Task: estimate the DFT-r2SCAN result for Co₀.₆₉Ta₀.₁₇Sc₀.₁₄ metallic glass (remark: a learned potential made the glass).
Answer: volumetric mass density 9.583 g/cc, average CN 12.375, average bond distance 2.677 Å and per-atom formation energy -0.011 eV per atom

Task: estimate the r2SCAN+rVV10 result for amorphous silicon aluminum oxynitride (Si₀.₇₈Al₀.₂₂O₁.₀₈₇N₀.₅₃₅) (remark: a learned potential made the glass).
Answer: volumetric mass density 2.704 g/cc, Young's modulus 129.360 GPa, avg. CN of cations 4.044, average bond distance 1.707 Å and per-atom formation energy -2.279 eV per atom